Calculated properties

Within HSE06, a (010)-oriented orthorhombic thallium iron bromide TlFeBr₃ surface (Pnma, No. 62) (3.8 Å film) is found to have a largest spin moment on one atom of 3.565 μB. Within HSE06, a (010)-oriented monoclinic silver chromium tin sulfide Ag₂Cr₂SnS₆ surface (C2/m, No. 12) (10.7 Å film) is found to have a largest spin moment on one atom of 3.091 μB. The (100) surface plane of monoclinic Fe₂Pd₈Ag intermetallic (C2/m, No. 12) (19.8 Å film) was studied in r²SCAN (remark: doubtful: the result may have an error that comes from the set-up or the analysis), where its largest spin moment on one atom equals 3.628 μB. A two-dimensional (2D) nanosheet of orthorhombic plutonium iodide PuI₃ (Cmcm, No. 63) (1 layer) was studied in MVS, where its largest spin moment on one atom equals 4.995 μB. Within GGA-PBEsol, Se substituting for Bi (site 2 of 2) in BaBiO3 (R3) (1 in 8) is found to have a largest spin moment on one atom of 0.126 μB. Within r²SCAN, K2MnCl6 (Fm-3m) is found to have a largest spin moment on one atom of 3.063 μB. monoclinic potassium iron oxide K₆Fe₂O₅ (Cm, No. 8) was studied in GGA-PBEsol, where its largest spin moment on one atom equals 2.978 μB. Within r2SCAN+rVV10, the (001) surface of NiV2O6 (C2/c) (8.0 Å film) is found to have a largest spin moment on one atom of 1.675 μB. cubic Np₄SO₃ (Pm-3m, No. 221) was studied in r²SCAN, where its largest spin moment on one atom equals 3.845 μB. cubic barium ruthenium iron oxide Ba₂RuFeO₆ (Fm-3m, No. 225) was studied in HSE06 (remark: not the ground state), where its largest spin moment on one atom equals 4.168 μB. The (110) surface of Fe5Co2Pt2Ni (P4mm) (5.7 Å film) was studied in HSE06, where its largest spin moment on one atom equals 3.567 μB. Within HSEsol, a (11-20)-oriented rhombohedral sodium gadolinium selenide NaGdSe₂ surface (R-3m, No. 166) (8.3 Å film) is found to have a largest spin moment on one atom of 7.040 μB. Within HSE06, substitutional Sb on the Se site in tetragonal MgPb₂S₂Se (I4/mmm, No. 139) (1 in 5) is found to have a largest spin moment on one atom of 0.290 μB. Within r2SCAN+rVV10, MnCo3Ga4 (P4/mmm) is found to have a largest spin moment on one atom of 3.285 μB. Within HSE06, monoclinic rubidium manganese sulfide RbMn₅S₈ (C2/m, No. 12) is found to have a largest spin moment on one atom of 3.926 μB. tetragonal NiAsO₄ (I4₁md, No. 109) was studied in HISS, where its largest spin moment on one atom equals 1.079 μB.